Calculated properties

amorphous InGaZnO4, O atom (neighbours Ga at 1.86 Å (which has 4 O), Zn at 1.91 Å (4 O), Zn at 2.10 Å (5 O), Ga at 2.29 Å (5 O); 2.37 Å from the defect) at an O vacancy (charge +2; the missing O was bonded to 2 In, 1 Ga and 1 Zn; nearest metals Ga at 2.2 Å, Zn at 2.4 Å, In at 2.4 Å, In at 3.0 Å and Zn at 3.4 Å) by r²SCAN (remark: such values missed their lab check; a learned potential made the glass) → oxygen-17 quadrupolar coupling C_Q -3.16 MHz, EFG tensor asymmetry 0.47